First-principles data

- Y4SeS2 in R-3m, (11-20)-oriented surface, 3.8 Å slab: DFT-PBEsol surface energy 1.14 J/m²
- Rh3Pu in Pm-3m, (111)-oriented surface, 4.5 Å slab: PET-OMat-S (machine-learned potential) surface energy 1.79 J/m²
- Hf2ZrN2 in R3m, (11-20) surface, 8.0 Å film: HSE12s (remark: doubtful: it includes the strain energy of another functional's geometry) surface energy 2.38 J/m²
- PdMoTa2 in P4/mmm, (110)-oriented surface, 11.4 Å slab: DFT (LDA) (remark: doubtful: it includes the strain energy of another functional's geometry) surface energy 2.51 J/m²
- Mo2Ti3WC6 in C2/m, (110)-oriented surface, 8.6 Å slab: optB88-vdW (remark: doubtful: it includes the strain energy of another functional's geometry) surface energy 2.48 J/m²
- SnZrS3 in Pnma, (010) surface, 5.5 Å film: DFT-r2SCAN surface energy 0.59 J/m²
- LaTaN2O in Pbcm, (010) surface, 5.6 Å film: DFT-HSE06 surface energy 1.27 J/m²
- In3Cu2Y3 in P-62m, (10-10)-oriented surface, 6.5 Å slab: DFT-PBEsol surface energy 1.47 J/m²
- AuRhMg2 in Fm-3m, (110)-oriented surface, 6.7 Å slab: r2SCAN+SOC surface energy 1.27 J/m²
- KRbN4 in C2/m, (010)-oriented surface, 6.7 Å slab: SOGGA (remark: doubtful: it includes the strain energy of another functional's geometry) surface energy 0.24 J/m²
- In5NiCo4 in P4/mmm, (110)-oriented surface, 4.4 Å slab: HSE12 (remark: doubtful: it includes the strain energy of another functional's geometry) surface energy 0.50 J/m²
- Pb2SSe in I41/amd, (001) surface, 9.0 Å film: HSEsol (remark: doubtful: it includes the strain energy of another functional's geometry) surface energy 0.30 J/m²
- Ga2Au3Y in C2/m, (001)-oriented surface, 12.7 Å slab: DFT-r2SCAN surface energy 1.07 J/m²
- Pb5SSe2Te2 in I4mm, (110)-oriented surface, 8.8 Å slab: HISS (remark: doubtful: it includes the strain energy of another functional's geometry) surface energy 0.19 J/m²
- YMnGe in P4/nmm, (101) surface, 10.3 Å film: DFT-HSE06 (remark: doubtful: it includes the strain energy of another functional's geometry) surface energy 1.75 J/m²
- Mg4ZnIn5 in P4/mmm, (101) surface, 6.3 Å film: DFT (LDA) (remark: doubtful: it includes the strain energy of another functional's geometry) surface energy 0.74 J/m²